Calculated properties

According to GGA-PBEsol, Fe6GaGe (space group No. 225) has a magnetic moment of 1.67 μ_B/atom.
At the r2SCAN+D3(BJ) level, substitutional Se on the Te site (Se_Te) (site 1 of 3) in Hf2Te6Ti (space group No. 164) (1-in-24 replacement) shows a cell parameter a of 3.901 angstrom, a cell length c of 20.00 angstrom, a mean distance between the dopant and its 3 nearest neighbours of 2.661 angstrom and a ΔV/V (per-atom volumes) of -0.551 %.
At the r²SCAN level, a slab cut parallel to the (110) plane of AuCa3Pd2 (approx. thickness 7 Å, Hg instead of the outermost Au) (remark: doubtful) shows a density of states within about 0.2 eV of the Fermi energy of 0.346 states/eV per atom.
At the r²SCAN level, a (0001) film of HfPd3 (about 12 Å thick, with Pt for the outermost Pd) shows a density of states within about 0.2 eV of the Fermi energy of 0.227 states/eV per atom.
At the LDA (VWN) level, Hg substituting for Ga (site 4 of 5) in InGa5As3Sb3 (space group Cm) (20% Hg) shows a calculated electronic gap between occupied and empty levels of 0.000 eV.
At the r2SCAN+rVV10 level, a (0001)-oriented surface of cobalt (space group No. 166) (14.7 Å slab) shows a calculated electronic band gap of 0.00 eV. Experimentally, bulk Co (phase not stated) has a band gap of 0 eV (a metal, no gap).
According to HISS, a (11-20)-oriented surface of AuHfZn4 (space group No. 191) (6.4 Å slab) (remark: doubtful: it includes the strain energy of another functional's geometry) has a surface energy per unit area of 1.36 J/m2.
According to r²SCAN, a 2D form of Se4Te2Zr3 has an E_vac − E_VBM of 5.28 eV.
According to GGA-PBEsol, Pd3SeTe3 (space group No. 8) has a K0 of 86 GPa.
At the MACE-MPA-0 (machine-learned potential) level, Co3PdV12 (space group No. 202) shows an atomic volume of 12.7 Å3/atom.
At the r²SCAN level, the (001) surface of WIr8 (space group I4/mmm) (3.8 Å film) shows a work function of 5.57 eV.
According to GGA-PBEsol, the (101) surface of Rb2TeBr4I2 (space group I4/m) (12.7 Å film) has a surface energy per unit area of 0.06 J/m2.
At the PET-OMAD-S (machine-learned potential) level, Zr substituting for Hf in HfNb5C3N3 (space group P3m1) (1 in 4) shows a substitution energy E_sub of 0.08 eV.
According to r2SCAN+SOC, the (110) surface of Hf2MoPd (space group P4/mmm) (7.0 Å film) has a work function of 4.25 eV.
According to HISS, a 2D form of GeSe3Sn (space group No. 14) (2L) has an electron affinity (EA) of 3.87 eV.
At the HSE level, a (311)-oriented surface of Cu3Au-type Ir3Nb (5.9 Å slab) (remark: doubtful: it includes the strain energy of another functional's geometry) shows a surface energy per unit area of 3.71 J/m2.
At the GGA-PBEsol level, a slab cut parallel to the (101) plane of AlFe3V2 (thickness ≈ 11 Å, indexed as {310} in the underlying cubic cell, Ni substituted for the outermost Fe) (remark: doubtful) shows a density of states within about 0.2 eV of the Fermi energy of 0.882 states/eV per atom, a spin polarization P close to the Fermi level of 10.26 % and a max. atomic spin moment ms of 0.846 μ_B.
According to r²SCAN, IrMo4RuTaW (space group No. 25) has a K0 of 289 GPa.
According to HSE, C4NbZr4 (space group No. 87) has a density of states within about 0.2 eV of the Fermi energy of 0.415 states/eV per atom.
According to HSE, a (010)-oriented surface of calcium zirconate (space group No. 63) (15.5 Å slab) has an electron affinity (EA) of 1.14 eV.
According to PET-OMat-S (machine-learned potential), Ir12Sc3V (space group No. 229) has an atomic volume of 15.0 Å3/atom.
At the MVS level, a (100)-oriented surface of MgNiSi (space group No. 129) (9.6 Å slab) shows a work function of 4.38 eV.
At the GGA-PBEsol level, a (11-20)-oriented surface of Co3Fe (space group No. 166) (4.9 Å slab) shows a magnetic moment of 1.99 μ_B/atom.
According to GGA-PBEsol, a neutral Zn-on-Te antisite defect (Zn_Te) (site 3 of 6) in HgTe6Zn5 (space group No. 156) (relative to the pure elements, supercell of 36 atoms) has an E_form of 3.34 eV.